Task: estimate the DFT-PBEsol result for monoclinic HfO2 (P21/c) alloyed with Sr and W at 6.25% and 6.25% of the metal sites, respectively (zero external stress, random alloy modelled by one Hf28Sr2W2O64 SQS) (remark: not checked against measurements).
Answer: total energy difference with respect to the polar Pca2_1 polymorph -40.9 meV per formula unit

Task: estimate the DFT (LDA) result for barium and tungsten co-doped Hf0.5Zr0.5O2, antipolar orthorhombic phase (Pbca), at 3.12% and 3.12% of cation sites, respectively (zero external stress, random alloy modelled by one Hf15Zr15BaWO64 SQS) (remark: not checked against measurements).
Answer: total energy difference with respect to the polar Pca2_1 polymorph -20.9 meV per formula unit

Task: estimate the HSE06 on r2SCAN+rVV10 geometries result for charge-compensated Tb-doped HfO2, space group Pbcn (No. 60), 6.25% cation-site doping, 1.56% of O sites vacant (zero external stress, random alloy modelled by one Hf30Tb2O63 SQS) (remark: not checked against measurements).
Answer: total energy difference with respect to the polar Pca2_1 polymorph 30.3 meV per formula unit

Q: What does HSE06 on r2SCAN+rVV10 geometries give for monoclinic (P21/c) HfO2 with Al on 6.25% of the cation sites and V on 6.25% of the cation sites (stress-free, one quasi-random Hf28Al2V2O64 cell) (remark: not checked against measurements)?
A: The total energy difference with respect to the polar Pca2_1 polymorph is -56.6 meV per formula unit.